Calculated properties

tetragonal Ta₂CoNi₂ (I4/mmm, #139) was studied in DFT-r2SCAN, where its modulus of rigidity equals 76 GPa and its modulus of elasticity equals 206 GPa. Within DFT-r2SCAN, trigonal Li₂IrAuZn₂ (P3̄m1, #164) is found to have a modulus of rigidity of 30 GPa and a modulus of elasticity of 82 GPa. orthorhombic PrIr₂B₂ (Fddd, #70) was studied in DFT-PBE, where its modulus of rigidity equals 54 GPa and its modulus of elasticity equals 148 GPa. Within DFT-r2SCAN, trigonal Zr₄BeC₄ (P3m1, #156) is found to have a modulus of rigidity of 174 GPa and a modulus of elasticity of 413 GPa. orthorhombic Rh₂Te (Pnma, #62) was studied in DFT-PBE, where its modulus of rigidity equals 28.2 GPa and its modulus of elasticity equals 80 GPa. monoclinic SrB₂O₄ (C2/c, #15) was studied in r2SCAN+rVV10, where its modulus of rigidity equals 38.3 GPa and its modulus of elasticity equals 98.8 GPa. Within DFT-PBE, tetragonal NiBe₂B₂ (P4/mbm, #127) is found to have a modulus of rigidity of 91 GPa and a modulus of elasticity of 236 GPa. Within DFT-r2SCAN, cubic TlTaCl₆ (F4̄3m, #216) (no spin) is found to have a modulus of rigidity of 4 GPa and a modulus of elasticity of 12 GPa. YNi (Cmcm) was studied in DFT-r2SCAN, where its modulus of rigidity equals 21 GPa and its modulus of elasticity equals 59 GPa. Au2InSn2 (P63mc) was studied in DFT-r2SCAN, where its modulus of rigidity equals 16 GPa and its modulus of elasticity equals 45 GPa. Within DFT-r2SCAN, Ti3V3BP2 (P-62m) is found to have a modulus of rigidity of 119 GPa and a modulus of elasticity of 295 GPa. hexagonal GaZrS₂ (P6₃/mmc, #194) was studied in DFT-r2SCAN, where its modulus of rigidity equals 22 GPa and its modulus of elasticity equals 56 GPa.